Q: What does HSE06 give for an O vacancy with added 2 H near the interface of SiO2 on 4H-SiC(11-20) (0.6 Å into the amorphous SiO2 from interface 1) (remark: one site in one model; the passivant doesn't stay bonded at the defect; the defect moves or rebonds away from this site; this method missed its lab check)?
A: The +1/0 CTL referenced to the 4H-SiC VBM is 1.20 eV.